| formula | symmetry | system | method | remark | result | expt. |
|---|---|---|---|---|---|---|
| β-TeO2 | Pbca | interstitial Te | HSE06 | further charges may be stable | transition level above valence band (+4/+2) 1.04 eV; transition level below conduction band (+4/+2) 2.25 eV; transition level above valence band (+2/0) 2.14 eV; transition level below conduction band (+2/0) 1.15 eV | - |
| zinc-blende ZnSe | F-43m | Ti on Zn's site | HSE06 | - | transition level above valence band (+2/+1) 0.36 eV; transition level below conduction band (+2/+1) 2.06 eV; transition level above valence band (+1/0) 1.40 eV; transition level below conduction band (+1/0) 1.02 eV | ZnSe (F-43m): defect level above the valence band 1.75 eV (for Ti, donor (0/+), substitutional on cation site) |
| Mg2ZnS3 | Cc | Li substitutional on Mg, 4a site at (0, 0.08, 0) | r2SCAN with HSE06 band edges | - | transition level above valence band (0/-1) 1.02 eV; transition level below conduction band (0/-1) 3.07 eV | - |
| Sc2Te3 (scandium(III) telluride) | Fddd | interstitial Sc | r2SCAN+rVV10 with HSE06 band edges | further charges may be stable | transition level above valence band (+3/+2) 0.51 eV; transition level below conduction band (+3/+2) 0.09 eV; transition level above valence band (+2/+1) 0.56 eV; transition level below conduction band (+2/+1) 0.04 eV; transition level above valence band (+1/0) 0.59 eV; transition level below conduction band (+1/0) 0.01 eV | - |
| BaTe2 (barium ditelluride) | I4/mcm | I substitutional on Te | r2SCAN+rVV10 with HSE06 band edges | - | transition level above valence band (+1/0) 0.15 eV; transition level below conduction band (+1/0) 0.97 eV; transition level above valence band (0/-1) 0.57 eV; transition level below conduction band (0/-1) 0.55 eV | - |
| wurtzite aluminum nitride | - | complex of a Ca substitutional on Al and a Hf substitutional on Al | HSE06 | at or just beyond a band edge in HSE06 | transition level above valence band (-1/-2) 5.91 eV; transition level below conduction band (-1/-2) -0.31 eV | - |
| MgAl2SiN4 | I-42m | P substitutional on Si | r2SCAN with HSE06 band edges | - | transition level above valence band (+1/0) 4.40 eV; transition level below conduction band (+1/0) 0.08 eV | - |
| orthorhombic bismuth triborate | - | interstitial O | HSE06 | - | transition level above valence band (+2/0) 1.50 eV; transition level below conduction band (+2/0) 3.87 eV; transition level above valence band (0/-1) 3.53 eV; transition level below conduction band (0/-1) 1.84 eV; transition level above valence band (-1/-2) 3.64 eV; transition level below conduction band (-1/-2) 1.73 eV | - |
| Be2Sn2As3P | C2 | As vacancy, 2a site at (0, 0.8, 0) | DD-RSH-CAM | - | transition level above valence band (+1/0) 0.66 eV; transition level below conduction band (+1/0) 0.72 eV; transition level above valence band (0/-1) 0.92 eV; transition level below conduction band (0/-1) 0.46 eV | - |
| ZnGa3ON3 | P1 | N vacancy, 1a site at (0.15, 0.33, 0.44) | HSE06 | further charges may be stable | transition level above valence band (+3/+1) 0.39 eV; transition level below conduction band (+3/+1) 2.22 eV; transition level above valence band (+1/0) 2.58 eV; transition level below conduction band (+1/0) 0.03 eV | - |
| wurtzite GaN | P63mc | Ca on Ga's site next to Sn on Ga's site | HSE06 | - | transition level above valence band (+1/0) 0.23 eV; transition level below conduction band (+1/0) 2.96 eV | - |
| triclinic magnesium pyroborate | - | O vacancy, Wyck. 2i, x/a = 0.06, y/b = 0.86, z/c = 0.3 | DD-RSH-CAM | - | transition level above valence band (+2/0) 4.90 eV; transition level below conduction band (+2/0) 4.81 eV; transition level above valence band (0/-1) 7.85 eV; transition level below conduction band (0/-1) 1.86 eV; transition level above valence band (-1/-2) 8.25 eV; transition level below conduction band (-1/-2) 1.46 eV | - |